r2SCAN gives the N_C^{0} defect in triclinic Zr7C2N5 (P-1) (28-atom supercell) a density of electronic states g(E) within roughly 0.4 eV on either side of the Fermi level of 0.293 states/eV per atom. r2SCAN predicts that monoclinic Ba8RhPtAg2 (P2/m) has a density of electronic states g(E) within roughly 0.4 eV on either side of the Fermi level of 0.620 states/eV per atom. PBEsol gives rhombohedral Mn2Ni3Ge (R-3m) a density of electronic states g(E) within roughly 0.4 eV on either side of the Fermi level of 0.688 states/eV per atom, a spin polarization ratio near the Fermi energy of -20.77 % and a largest on-site spin moment of 3.584 μB. HSE06 predicts that the Cl_B defect in hexagonal Pt2B (P6_3/mmc) (1 in every 8 substituted) has a density of electronic states g(E) within roughly 0.4 eV on either side of the Fermi level of 0.290 states/eV per atom. GAM gives a neutral Sr-on-Pd antisite (7-fold site) in Sr3Pd8Au (C2/m) (36-atom cell) a density of electronic states g(E) within roughly 0.4 eV on either side of the Fermi level of 0.464 states/eV per atom. BEEF-vdW gives the Ir_Co defect in tetragonal SrCo2PAs (I4mm) (1 in every 10 substituted) a density of electronic states g(E) within roughly 0.4 eV on either side of the Fermi level of 0.677 states/eV per atom, a spin polarization ratio near the Fermi energy of 16.62 %, a cell spin magnetic moment of 3.235 μB and a largest on-site spin moment of 0.433 μB. optB88-vdW predicts that 2Ha-TaSe2 has a density of electronic states g(E) within roughly 0.4 eV on either side of the Fermi level of 0.680 states/eV per atom. HSE06 predicts that a neutral vanadium-on-Ru antisite (14-fold site) in tetragonal V2MoRu3 (P4/mmm) (24-atom supercell) has a density of electronic states g(E) within roughly 0.4 eV on either side of the Fermi level of 0.526 states/eV per atom. PBEsol+D3(BJ) gives monoclinic In2BiO5 (C2/c) (remark: doubtful: the cell's symmetry or starting geometry may have kept it from a lower structure) a density of electronic states g(E) within roughly 0.4 eV on either side of the Fermi level of 0.261 states/eV per atom. HSE06 predicts that the Pt_Zr^{0} defect (4-fold site) in trigonal Zr6PtGe2 (P31m) (27-atom supercell) has a density of electronic states g(E) within roughly 0.4 eV on either side of the Fermi level of 0.648 states/eV per atom. OFR2 predicts that the Au_Ni defect (site 2 of 3) in tetragonal Mn2Fe3Pt2Ni3 (P4mm) (x_Au = 16.7%) (remark: not the ground state) has a density of electronic states g(E) within roughly 0.4 eV on either side of the Fermi level of 0.800 states/eV per atom, a spin polarization ratio near the Fermi energy of -47.38 %, a cell spin magnetic moment of 37.28 μB and a largest on-site spin moment of 3.795 μB. r2SCAN+rVV10 predicts that the Pt_Sn defect in α-SnO (P4/nmm) (1 in every 16 substituted) has a density of electronic states g(E) within roughly 0.4 eV on either side of the Fermi level of 0.026 states/eV per atom. M06-SX predicts that the Ca_Y defect in tetragonal YSi2 (1 in every 10 substituted) has a density of electronic states g(E) within roughly 0.4 eV on either side of the Fermi level of 0.318 states/eV per atom. r2SCAN+D3(BJ) predicts that the B_i^{0} defect in orthorhombic Hf5In3 (Cmmm) (32-atom supercell) has a density of electronic states g(E) within roughly 0.4 eV on either side of the Fermi level of 0.700 states/eV per atom. rev-vdW-DF2 gives monoclinic ZrSn3Te8 (P2/m) a density of electronic states g(E) within roughly 0.4 eV on either side of the Fermi level of 0.576 states/eV per atom. r2SCAN+SOC gives a vanadium atom occupying a Ti lattice site in Ti2AlC MAX phase (P6_3/mmc) (1 in every 16 substituted) a density of electronic states g(E) within roughly 0.4 eV on either side of the Fermi level of 0.372 states/eV per atom.